Relaxed structures from a DFT study of a Si vacancy near the interface of SiO2 on relaxed Si0.75Ge0.25(001)

They can include metastable forms and reference structures, such as a clean host or a free molecule. Learned potentials proposed many of the starting structures, and made any amorphous part.

A periodic cell (Ge48H8O144Si223), relaxed in HSE06:
423
Lattice="10.9898 10.9898 0 -10.9898 10.9898 0 0.0872 0.6446 30.3031" pbc="T T T"
H -8.26 8.32 0.057
H 2.725 8.348 0.074
O -0.379 16.244 0.14
O -0.411 5.323 0.169
O -0.055 0.358 0.334
O -0.07 11.351 0.333
O -5.685 9.109 0.436
O 5.29 9.106 0.435
O -7.465 10.927 0.407
O 3.507 10.924 0.423
Ge -4.381 12.187 0.55
Ge 6.597 12.181 0.544
Ge 1.717 7.323 0.58
Ge 1.72 18.288 0.568
Si 4.682 4.709 0.72
Si 4.697 15.705 0.738
Si 0.973 1.528 0.836
Si -4.408 6.264 0.78
Si -1.123 10.189 0.809
Si 9.877 10.187 0.797
Si 0.955 12.518 0.85
Si -4.423 17.246 0.761
Si -1.491 4.379 0.924
Si -1.492 15.352 0.911
Si -5.221 8.232 1.75
Si 5.766 8.225 1.742
Si -8.246 11.376 1.812
Si 2.729 11.377 1.826
Si 2.867 5.69 1.907
Si -5.403 13.888 1.94
Si 5.586 13.881 1.948
Si 2.869 16.674 1.915
Si 0.104 19.473 1.942
Si 0.099 8.492 1.957
Si -2.788 11.195 2.067
Si 8.203 11.189 2.052
Si -0.153 2.968 2.186
Si -0.168 13.952 2.203
Si -2.783 5.648 2.313
Si -2.784 16.64 2.285
Si -6.789 7.101 3.245
Si 4.202 7.098 3.243
Si -9.449 9.811 3.242
Si 1.45 4.319 3.282
Si -4.037 9.659 3.289
Si 6.951 9.653 3.279
Si 1.534 9.812 3.261
Si -6.843 12.593 3.274
Si 4.139 12.59 3.281
Si 1.443 15.305 3.286
Si -1.307 18.128 3.339
Si -1.302 7.143 3.355
Si -1.463 1.551 3.475
Si -1.47 12.539 3.496
Si -4.066 15.128 3.475
Si 6.92 15.12 3.485
Ge -5.481 11.099 4.612
Ge 5.506 11.088 4.609
Si 2.803 2.954 4.675
Ge -5.494 5.635 4.685
Ge 5.5 5.637 4.684
Ge 0.062 5.68 4.688
Si -8.137 8.445 4.657
Si 2.856 8.438 4.663
Si 8.332 8.434 4.74
Ge -10.924 11.12 4.662
Ge 0.059 11.118 4.679
Si 2.792 13.938 4.68
Ge 0.049 16.669 4.682
Si -2.652 8.446 4.751
Si -2.714 2.886 4.895
Si -2.724 13.883 4.899
Ge 1.442 1.559 6.073
Si -1.302 4.295 6.128
Si 4.135 4.281 6.109
Ge -4.042 7.021 6.079
Ge 1.476 7.065 6.092
Si -6.824 9.771 6.078
Si -1.302 9.778 6.141
Si 4.168 9.762 6.086
Ge 6.876 12.448 6.143
Ge 1.433 12.544 6.086
Si -1.311 15.287 6.133
Si 4.127 15.267 6.104
Ge -4.045 18.007 6.09
Ge 1.461 18.065 6.075
Si -1.302 20.761 6.113
Ge -4.12 12.459 6.155
Si -5.448 8.414 7.435
Si 0.059 2.919 7.472
Si -2.671 5.65 7.478
Si 2.812 5.641 7.498
Si 0.064 8.408 7.492
Si 5.541 8.408 7.457
Si -8.172 11.137 7.454
Si -2.675 11.127 7.514
Si 2.81 11.126 7.457
Si 8.322 11.108 7.493
Si -5.491 13.9 7.486
Si 0.043 13.906 7.477
Si 5.498 13.889 7.467
Si -2.681 16.628 7.495
Si 2.792 16.638 7.471
Si 0.049 19.401 7.482
Si -1.315 1.539 8.809
Si 1.445 4.242 8.833
Si -6.821 7.044 8.782
Si -1.323 7.034 8.827
Si 4.183 7.037 8.828
Si -4.06 9.737 8.813
Si 1.467 9.747 8.84
Si 6.945 9.734 8.817
Si -9.534 9.758 8.815
Si -6.849 12.528 8.831
Si 4.142 12.516 8.819
Si -1.333 12.554 8.847
Si -4.057 15.236 8.828
Si 1.433 15.243 8.812
Si 6.937 15.239 8.783
Si -1.338 18.029 8.828
Si -2.667 2.918 10.149
Ge 5.532 16.622 10.15
Ge 0.035 5.607 10.194
Si -2.69 8.406 10.175
Si 2.841 8.388 10.222
Ge -5.451 11.127 10.188
Ge 0.049 11.124 10.197
Ge 5.542 11.119 10.182
Si -8.183 13.881 10.216
Si -2.687 13.915 10.232
Si 2.804 13.893 10.177
Ge -5.442 16.621 10.217
Ge 0.008 16.582 10.181
Si -2.698 19.386 10.199
Si 2.829 19.381 10.176
Ge 0.063 22.12 10.2
Si 4.163 15.239 11.545
Ge 1.457 17.955 11.538
Si -1.335 4.216 11.588
Ge -4.048 7.018 11.566
Ge 1.462 6.973 11.603
Si -6.826 9.742 11.578
Si -1.359 9.75 11.569
Si 4.224 9.721 11.615
Ge -4.056 12.525 11.623
Ge 1.46 12.53 11.606
Ge 6.952 12.563 11.55
Si -6.84 15.236 11.588
Ge -4.034 18.023 11.649
Si -1.338 20.732 11.556
Ge -9.526 12.506 11.659
Si -1.367 15.28 11.655
Si -2.686 5.606 12.928
Si -5.444 8.4 12.93
Si -0.004 8.358 12.883
Si 2.878 11.117 12.936
Si 8.326 11.162 12.897
Si 5.565 13.96 12.926
Si 2.797 16.539 12.946
Si 0.028 19.309 12.856
Si 0.047 2.914 13.005
Si 2.829 5.575 13.016
Si -8.142 11.06 13.023
Si -2.665 11.119 12.991
Si -5.457 13.934 12.961
Si 0.014 13.884 12.961
Si 5.542 8.361 13.061
Si -2.691 16.656 13.093
Si 1.414 9.716 14.136
Si 4.148 17.984 14.207
Si 1.37 20.592 14.229
Si -1.324 6.945 14.271
Si -4.036 9.709 14.309
Si 7.053 9.766 14.28
Si -6.782 12.528 14.31
Si 4.29 12.53 14.256
Si 9.681 12.487 14.301
Si 1.429 15.158 14.335
Si 6.917 15.316 14.334
Si 1.444 4.211 14.405
Si 4.178 6.912 14.4
Si -1.343 12.558 14.352
Si -4.206 15.359 14.365
Si -1.245 18.072 14.415
Si 2.686 8.34 15.547
Si -2.641 8.334 15.639
Ge 0.099 11.09 15.599
Si 8.336 13.936 15.605
Si -2.778 13.987 15.606
Si 2.771 19.228 15.612
Si -2.126 19.952 15.606
Ge -0.218 21.748 15.623
Ge -5.359 11.134 15.685
Ge 5.705 11.153 15.659
Si -8.304 13.656 15.735
Si 2.808 13.733 15.65
Ge 5.516 16.787 15.718
Ge 0.081 5.686 15.784
Ge 0.097 16.559 15.787
Ge -5.364 16.773 15.968
Ge -7.297 10.078 16.744
Ge 3.783 10.081 16.676
Si -0.848 9.301 16.822
Si 2.04 11.742 16.806
Si -9.2 11.608 16.86
Si -6.872 15.15 16.936
Si 4.118 15.239 16.89
Si 0.897 7.659 16.953
Si -3.92 12.56 17.022
Si 7.1 12.594 17.009
Ge -1.217 4.102 17.143
Si -4.087 7.218 17.136
Si 1.747 17.67 17.125
Ge -1.425 15.228 17.169
H -0.228 3.035 17.626
Si 8.104 8.606 17.799
O 2.863 16.298 17.82
O -2.646 11.958 17.898
H -0.548 14.176 17.864
O 8.26 11.953 18.015
O 3.184 4.992 18.07
O -3.494 6.053 18.096
H 3.969 9.699 18.134
O -2.948 18.006 18.096
O -4.671 8.352 18.186
H -7.118 9.685 18.203
Si -5.638 13.6 18.207
Si 5.414 13.694 18.229
O 6.617 9.128 18.307
O -1.239 9.771 18.36
O -9.234 11.62 18.533
O 1.885 11.671 18.484
O 1.092 7.552 18.611
O -6.719 12.425 18.627
O 4.433 12.44 18.643
O 1.215 18.272 18.574
O 9.108 9.542 18.737
Si -2.294 16.736 18.848
Si -2.261 5.366 18.883
Si -2.137 10.933 19.029
O 2.47 14.006 19.047
Si 2.311 4.517 19.336
O 0.799 5.064 19.258
Si 8.677 11.031 19.277
Si 2.975 12.503 19.335
Si 2.354 15.544 19.273
O 2.211 2.939 19.414
O -1.273 6.558 19.393
Si -8.142 12.468 19.387
O 0.826 15.927 19.483
Si 0.325 6.563 19.637
Si -4.507 9.057 19.637
O -3.482 10.289 19.644
O -5.147 14.234 19.626
O 5.931 14.305 19.627
O -1.149 17.506 19.727
Si 0.432 17.476 19.78
Si 6.414 9.52 19.871
O -3.206 15.966 19.938
O -2.896 4.659 20.206
O -5.943 9.622 20.165
O 7.323 10.831 20.172
O -1.267 11.693 20.175
O 9.839 11.717 20.181
O 4.872 9.791 20.266
O 3.207 15.951 20.537
Si -4.542 15.346 20.599
O 2.892 5.034 20.743
Si 6.626 15.228 20.733
O -3.976 8.009 20.763
O 6.937 8.303 20.829
O -5.573 16.564 20.787
O 3.853 18.422 20.842
O 3.682 7.533 20.934
O -7.863 12.038 20.91
O 3.108 12.218 20.904
O 5.655 16.495 20.975
O 0.683 6.86 21.179
O 0.948 17.866 21.249
Si 3.989 6.008 21.365
Si -6.749 8.906 21.378
Si 4.165 16.936 21.363
Si 4.103 8.992 21.457
Si -0.713 11.374 21.663
Si 10.298 11.38 21.706
O -8.082 9.664 21.849
O -0.901 9.794 21.906
O 2.788 9.809 21.884
O 0.847 11.685 21.923
O -1.123 20.839 21.926
O -10.103 11.46 22.008
O -4.279 14.598 22.008
Si -8.516 11.207 22.117
Si 2.414 11.371 22.099
O 6.761 14.388 22.091
Si -4.202 8.105 22.367
Si 6.676 8.18 22.425
O -5.689 8.725 22.607
Si 0.372 6.64 22.743
O 5.191 8.812 22.672
O -1.566 12.192 22.75
O 9.516 12.314 22.757
Si 0.443 17.677 22.779
O 3.866 16.826 22.937
O -4.193 17.642 22.903
O -0.909 18.515 22.95
O 3.934 5.884 22.97
O -4.045 6.646 23.004
O -0.929 7.51 23.093
O -3.119 9.062 23.063
O -0.111 5.153 23.166
Si -1.513 8.989 23.152
O 7.803 8.981 23.249
O -0.06 16.188 23.162
Si -1.577 19.945 23.172
Si -4.672 14.179 23.519
O 1.677 7.009 23.639
O -7.947 11.602 23.571
O 2.968 11.749 23.561
Si 6.376 14.122 23.631
O -6 13.284 23.659
O 1.69 18.063 23.743
O 5.049 13.236 23.763
Si -1.971 12.879 24.149
O -3.519 13.252 24.123
Si 3.035 6.344 24.234
Si 9.108 12.877 24.213
Si 3.062 17.353 24.248
O 7.56 13.268 24.277
Si -3.982 16.929 24.343
Si -3.924 5.906 24.429
O -1.105 14.203 24.361
O -4.821 15.547 24.378
O 6.175 15.543 24.386
Si -0.99 15.793 24.434
O -0.99 3.173 24.531
Si -0.937 4.77 24.508
O -2.424 16.54 24.478
O -2.4 5.444 24.606
O -1.079 9.55 24.569
Si -7.005 12.429 24.593
Si 3.951 12.45 24.636
O -1.016 20.42 24.577
O 2.742 5.047 25.131
O 3.852 7.402 25.143
O 3.953 18.391 25.102
O 2.756 16.081 25.173
O 9.319 11.811 25.391
O -1.743 11.914 25.414
O -7.927 13.469 25.404
O 3.064 13.515 25.448
O -4.469 6.948 25.549
O 6.457 6.975 25.467
O -6.274 11.495 25.715
O 4.633 11.459 25.729
O -0.149 5.251 25.823
Si -0.98 10.556 25.79
O -0.224 16.19 25.79
Si -0.918 21.447 25.781
O 0.597 10.815 26.009
O 0.659 21.701 25.993
Si 3.154 3.89 26.163
Si 5.095 7.538 26.18
Si -5.844 7.551 26.197
Si 3.166 14.923 26.205
O -5.757 9.103 26.639
O 5.187 9.082 26.652
O -6.392 15.106 26.846
O 4.621 15.14 26.865
Si -6.475 10.513 27.009
Si 4.453 10.48 27.023
O -1.621 9.895 27.121
O -1.573 20.815 27.116
O -8.064 10.307 27.226
O 2.864 10.263 27.225
O 2.163 3.881 27.411
Si -0.403 5.146 27.405
Si -9.548 10.877 27.392
Si 1.412 10.912 27.398
Si -0.437 16.117 27.378
O 4.87 6.634 27.501
O 2.186 14.92 27.461
O 4.863 17.659 27.523
O -1.927 16.628 27.747
O -1.894 5.665 27.763
O -9.632 12.421 27.789
O 1.432 12.453 27.812
O -0.259 14.596 27.948
O -0.267 3.616 27.962
Si -5.86 16.102 27.999
Si 5.148 16.138 28.017
O 0.652 17.13 28.037
O 0.689 6.134 28.091
O -4.301 15.713 28.144
O 6.71 15.757 28.143
Si 1.185 2.947 28.262
Si 1.203 13.963 28.282
O -5.927 11.087 28.442
O 5.005 11.071 28.446
Si -0.943 9.566 28.549
O 0.607 10.058 28.504
O 0.654 20.988 28.498
Si -0.908 20.523 28.556
Si -3.031 5.456 28.885
O -0.882 8.012 28.921
Si -3.056 16.419 28.876
O -0.889 18.979 28.973
Si 0.301 7.002 29.404
O -6.566 15.947 29.448
Si 0.306 17.955 29.391
O 4.445 15.965 29.462
O -3.593 6.829 29.574
H -3.575 13.366 29.623
H 7.394 13.376 29.618
O -3.615 17.798 29.552
O -1.746 10.325 29.721
O 9.275 10.334 29.695
O 1.558 3.01 29.823
O 1.538 14.023 29.852
O -2.441 15.462 30.046
O -2.432 4.486 30.053
Si -5.914 11.205 30.086
Si 5.051 11.2 30.088

A periodic cell (Ge48H8O144Si223, charge -1, net moment 1 μB), relaxed in HSE06:
423
Lattice="10.9898 10.9898 0 -10.9898 10.9898 0 0.0872 0.6446 30.3031" pbc="T T T"
H -8.258 8.329 0.058
H 2.719 8.357 0.069
O -0.373 16.249 0.14
O -0.413 5.33 0.174
O -0.059 0.366 0.335
O -0.081 11.348 0.331
O -5.683 9.118 0.436
O 5.289 9.109 0.436
O -7.463 10.937 0.409
O 3.507 10.928 0.416
Ge 6.594 12.187 0.543
Ge 1.714 7.33 0.577
Ge -4.379 12.198 0.556
Ge 1.721 18.297 0.567
Si 4.682 4.713 0.715
Si 4.693 15.71 0.739
Si 0.972 1.535 0.835
Si -4.411 6.268 0.776
Si -1.132 10.188 0.814
Si 9.875 10.194 0.802
Si 0.949 12.514 0.838
Si -4.424 17.251 0.755
Si -1.491 4.385 0.931
Si -1.49 15.358 0.907
Si -5.221 8.238 1.749
Si 5.765 8.229 1.743
Si -8.246 11.386 1.813
Si 2.725 11.383 1.818
Si 2.866 5.697 1.903
Si -5.404 13.898 1.943
Si 5.582 13.888 1.947
Si 2.868 16.682 1.915
Si 0.105 19.481 1.942
Si 0.095 8.496 1.957
Si -2.79 11.202 2.071
Si 8.2 11.197 2.053
Si -0.151 2.975 2.188
Si -0.166 13.957 2.192
Si -2.789 5.657 2.312
Si -2.783 16.647 2.279
Si -6.792 7.11 3.244
Si 4.199 7.106 3.241
Si -9.45 9.822 3.242
Si 1.448 4.332 3.283
Si -4.042 9.668 3.291
Si 6.947 9.662 3.279
Si 1.53 9.822 3.254
Si -6.846 12.604 3.275
Si 4.131 12.599 3.276
Si 1.439 15.312 3.281
Si -1.311 18.137 3.336
Si -1.311 7.152 3.353
Si -1.466 1.561 3.476
Si -1.469 12.549 3.492
Si -4.066 15.14 3.473
Si 6.914 15.13 3.484
Ge -5.485 11.109 4.613
Ge 5.498 11.1 4.604
Si 2.801 2.966 4.675
Ge -5.498 5.646 4.685
Ge 5.499 5.648 4.682
Ge 0.054 5.694 4.684
Si 8.329 8.444 4.738
Si -8.139 8.456 4.656
Si 2.85 8.452 4.656
Ge -10.927 11.131 4.663
Ge 0.057 11.129 4.677
Si 2.787 13.948 4.677
Ge 0.046 16.678 4.678
Si -2.656 8.457 4.751
Si -2.72 2.899 4.893
Si -2.724 13.894 4.895
Ge 1.436 1.573 6.072
Si -1.312 4.311 6.124
Si 4.133 4.295 6.107
Ge -4.048 7.034 6.08
Ge 1.462 7.089 6.083
Si -6.829 9.783 6.078
Si -1.307 9.792 6.138
Si 4.157 9.778 6.081
Ge 6.864 12.464 6.139
Ge 1.427 12.558 6.085
Si -1.315 15.299 6.132
Si 4.118 15.279 6.102
Ge -4.05 18.02 6.089
Ge 1.455 18.076 6.073
Si -1.308 20.773 6.111
Ge -4.121 12.472 6.152
Si -5.454 8.427 7.436
Si 5.53 8.426 7.446
Si 0.049 2.938 7.464
Si -2.68 5.663 7.48
Si 2.801 5.668 7.477
Si 0.055 8.428 7.496
Si -2.677 11.14 7.512
Si 2.803 11.142 7.458
Si 8.311 11.124 7.484
Si -8.177 11.151 7.452
Si -5.491 13.913 7.483
Si 0.039 13.92 7.478
Si 5.487 13.903 7.469
Si -2.685 16.641 7.493
Si 2.785 16.651 7.471
Si 0.043 19.413 7.48
Si -1.331 1.56 8.796
Si 1.436 4.276 8.81
Si -6.829 7.058 8.783
Si -1.337 7.053 8.829
Si 4.165 7.06 8.813
Si -9.54 9.773 8.811
Si -4.063 9.751 8.809
Si 1.457 9.771 8.845
Si 6.929 9.753 8.805
Si -6.852 12.542 8.827
Si 4.13 12.534 8.823
Si -1.338 12.568 8.847
Si -4.059 15.249 8.827
Si 1.427 15.258 8.815
Si 6.925 15.255 8.786
Si -1.345 18.042 8.826
Si -2.681 2.93 10.149
Ge 0.029 5.627 10.187
Si -2.706 8.42 10.184
Si 2.833 8.41 10.221
Ge -5.451 11.139 10.185
Ge 5.531 11.135 10.182
Ge 0.046 11.152 10.211
Si -8.19 13.922 10.183
Si -2.685 13.929 10.235
Si 2.795 13.912 10.187
Ge -5.464 16.638 10.19
Ge 0.003 16.598 10.184
Ge 5.519 16.637 10.158
Si -2.717 19.404 10.18
Si 2.822 19.396 10.174
Ge 0.049 22.145 10.18
Ge 1.451 17.972 11.542
Si -1.359 20.758 11.527
Si -1.346 4.239 11.576
Ge -4.073 7.038 11.582
Ge 1.454 6.993 11.598
Si 4.209 9.745 11.62
Si -6.83 9.758 11.572
Si -1.366 9.766 11.569
Ge -4.06 12.541 11.623
Ge -9.544 12.566 11.608
Ge 1.45 12.565 11.633
Ge 6.936 12.578 11.555
Si -6.849 15.258 11.575
Si 4.149 15.259 11.56
Ge -4.069 18.04 11.616
Si -1.365 15.291 11.662
Si 0.005 19.346 12.82
Si -2.694 5.617 12.923
Si -0.008 8.377 12.882
Si -8.154 11.139 12.945
Si 8.314 11.172 12.892
Si 5.552 13.974 12.937
Si 0.031 2.937 12.992
Si 2.82 5.592 13.007
Si -5.484 8.404 12.962
Si -2.668 11.133 12.992
Si 2.874 11.145 12.953
Si 0.028 13.932 13.013
Si -5.463 13.96 12.953
Si 2.784 16.559 12.968
Si -2.728 16.676 13.045
Si 5.531 8.373 13.051
Si 1.408 9.734 14.142
Si 1.359 20.702 14.111
Si -1.332 6.961 14.261
Si -4.046 9.724 14.303
Si 7.052 9.76 14.273
Si 9.664 12.51 14.292
Si -6.796 12.557 14.288
Si 4.271 12.561 14.288
Si 6.908 15.338 14.333
Si 4.099 17.994 14.267
Si -1.295 18.082 14.339
Si 1.431 4.23 14.394
Si 4.17 6.923 14.395
Si -1.339 12.566 14.357
Si 1.445 15.213 14.415
Si -4.204 15.372 14.359
Si 2.68 8.351 15.546
Si 2.657 19.352 15.522
Si -2.646 8.348 15.631
Ge 0.109 11.109 15.619
Ge 5.711 11.152 15.64
Si 8.314 13.937 15.609
Si -2.773 13.993 15.605
Si -2.112 19.943 15.596
Ge -0.225 21.756 15.588
Ge -5.375 11.156 15.666
Si -8.322 13.672 15.722
Si 2.843 13.784 15.735
Ge 5.501 16.762 15.734
Ge 0.065 5.698 15.777
Ge 0.048 16.673 15.775
Ge -5.373 16.78 15.964
Ge -7.323 10.108 16.699
Ge 3.79 10.089 16.67
Si -0.856 9.312 16.819
Si -9.219 11.62 16.841
Si 2.059 11.762 16.828
Si -6.879 15.15 16.934
Si 0.946 18.565 16.927
Si 0.888 7.666 16.951
Si 7.167 12.507 17.02
Si -3.929 12.567 17.017
Si 4.274 15.169 17.023
Ge -1.228 4.103 17.135
Si -4.094 7.21 17.108
Ge -1.391 15.236 17.131
H -0.225 3.046 17.611
Si 8.15 8.549 17.802
H -0.45 14.199 17.764
O 8.381 11.84 17.944
O -2.677 11.947 17.914
O 3.187 4.98 18.086
O -3.483 6.065 18.082
H -7.135 9.668 18.144
H 3.991 9.682 18.121
O -2.883 17.954 18.113
O -4.672 8.352 18.152
Si -5.656 13.586 18.201
Si 5.512 13.565 18.241
O 3.457 16.035 18.197
O 6.658 9.067 18.307
O -1.265 9.761 18.36
O -9.265 11.63 18.515
O 1.899 11.629 18.498
O 1.088 7.543 18.608
O -6.741 12.406 18.598
O 1.007 18.588 18.59
O 4.409 12.417 18.656
O -1.837 20.45 18.765
Si -2.268 5.367 18.881
Si -2.257 16.66 18.855
Si -2.165 10.915 19.038
Si 2.314 4.5 19.349
O 0.804 5.052 19.267
Si 8.736 10.966 19.257
O 2.34 13.926 19.306
O 1.046 16.104 19.25
O 2.215 2.924 19.438
O -1.271 6.548 19.401
Si -8.155 12.446 19.374
Si 2.968 12.463 19.385
Si 2.512 15.492 19.39
Si 0.326 6.552 19.635
Si -4.527 9.021 19.618
O -5.194 14.191 19.644
O -3.506 10.262 19.659
O 5.994 14.187 19.657
Si 0.476 17.534 19.711
O -1.108 17.341 19.779
Si 6.449 9.487 19.862
O -3.219 15.893 19.905
O -5.976 9.55 20.144
O 7.356 10.812 20.124
O -2.911 4.667 20.203
O -1.285 11.668 20.186
O 9.879 11.67 20.171
O 4.908 9.749 20.272
Si -4.544 15.299 20.592
O -3.994 7.956 20.73
Si 6.628 15.18 20.733
O 2.895 5.013 20.76
O 6.987 8.293 20.841
O -5.56 16.527 20.796
O 3.712 7.501 20.928
O -7.863 11.985 20.886
O 3.188 12.079 20.929
O 3.083 15.827 20.854
O 3.828 18.338 20.861
O 5.605 16.407 20.96
O 0.685 6.85 21.18
O 0.97 17.864 21.212
Si 4.005 5.979 21.369
Si -6.77 8.83 21.363
Si 4.144 16.866 21.443
Si 4.133 8.955 21.463
Si -0.695 11.351 21.659
Si 10.316 11.373 21.708
O -8.084 9.615 21.849
O 2.811 9.732 21.938
O -0.905 9.777 21.918
O 0.875 11.626 21.898
O -10.087 11.429 22.025
O -4.262 14.561 22.005
O -1.138 20.853 21.973
Si -8.5 11.164 22.107
Si 2.437 11.301 22.118
O 6.807 14.377 22.112
Si -4.215 8.05 22.335
Si 6.705 8.151 22.43
O -5.696 8.672 22.586
Si 0.375 6.624 22.741
O 5.22 8.777 22.678
O 9.549 12.358 22.725
Si 0.469 17.661 22.731
O -1.512 12.19 22.761
O -4.18 17.607 22.894
O -0.885 18.5 22.917
O 3.951 5.865 22.977
O -4.044 6.591 22.975
O -3.135 9.012 23.029
O 3.992 16.889 23.046
O -0.917 7.499 23.107
Si -1.533 8.965 23.149
O -0.041 16.18 23.148
O -0.119 5.141 23.169
Si -1.56 19.913 23.192
O 7.821 8.936 23.285
Si -4.646 14.15 23.518
O 1.683 6.984 23.635
O -7.918 11.574 23.556
O 2.96 11.71 23.587
Si 6.392 14.084 23.636
O 5.055 13.207 23.748
O -5.98 13.265 23.664
O 1.709 18.048 23.708
O -3.495 13.215 24.116
Si 3.042 6.327 24.23
Si -1.938 12.877 24.151
Si 9.121 12.865 24.196
O 7.561 13.202 24.28
Si -3.968 16.911 24.339
Si 3.071 17.379 24.283
Si -3.937 5.884 24.418
O -1.1 14.216 24.368
O -4.785 15.516 24.382
O 6.203 15.495 24.413
Si -0.97 15.806 24.424
Si -0.949 4.776 24.514
O -2.403 16.554 24.482
O -1.02 3.18 24.554
O -2.401 5.466 24.624
O -1.153 9.533 24.579
Si -6.992 12.408 24.585
Si 3.954 12.437 24.632
O -0.992 20.346 24.611
O 2.751 5.031 25.13
O 3.847 7.392 25.142
O 2.751 16.096 25.191
O 3.891 18.438 25.185
O 9.37 11.776 25.343
O -1.695 11.927 25.427
O -7.919 13.45 25.393
O 3.08 13.522 25.433
O -4.511 6.939 25.514
O 6.452 6.957 25.458
O -6.268 11.483 25.719
O 4.635 11.458 25.738
O -0.147 5.252 25.825
Si -0.986 10.537 25.79
O -0.208 16.205 25.783
Si -0.888 21.416 25.775
O 0.604 10.734 25.994
O 0.689 21.664 25.997
Si 3.161 3.87 26.156
Si 5.095 7.527 26.172
Si -5.851 7.56 26.215
Si 3.17 14.925 26.201
O 5.184 9.071 26.65
O -5.727 9.108 26.669
O -6.387 15.088 26.847
O 4.62 15.147 26.869
Si -6.458 10.514 27.022
Si 4.456 10.473 27.025
O -1.632 9.903 27.132
O -1.561 20.83 27.123
O 2.868 10.262 27.241
O -8.045 10.303 27.254
O 2.166 3.863 27.401
Si -0.402 5.142 27.405
Si -9.534 10.863 27.401
Si 1.404 10.891 27.386
Si -0.433 16.128 27.367
O 4.869 6.623 27.494
O 2.186 14.901 27.454
O 4.891 17.665 27.548
O -1.923 16.642 27.739
O -1.894 5.658 27.767
O -9.638 12.411 27.784
O 1.384 12.444 27.76
O -0.266 14.605 27.936
O -0.266 3.61 27.959
Si -5.858 16.093 27.994
Si 5.152 16.136 28.025
O 0.656 17.135 28.036
O 0.691 6.125 28.096
O -4.295 15.714 28.138
O 6.712 15.743 28.157
Si 1.185 2.938 28.255
Si 1.187 13.95 28.259
O -5.911 11.107 28.448
O 5.014 11.064 28.446
O 0.601 10.058 28.511
O 0.662 20.984 28.512
Si -0.948 9.565 28.555
Si -0.902 20.528 28.563
Si -3.029 5.45 28.89
O -0.884 8.008 28.914
Si -3.053 16.427 28.867
O -0.888 18.982 28.974
Si 0.3 7.002 29.403
O -6.561 15.942 29.444
Si 0.31 17.96 29.39
O 4.44 15.961 29.466
O -3.618 17.804 29.545
O -3.591 6.827 29.573
H -3.574 13.376 29.627
H 7.39 13.38 29.616
O -1.755 10.315 29.729
O 9.276 10.337 29.7
O 1.559 3.007 29.817
O 1.531 13.995 29.826
O -2.437 15.471 30.038
O -2.428 4.484 30.06
Si -5.909 11.218 30.092
Si 5.052 11.202 30.087
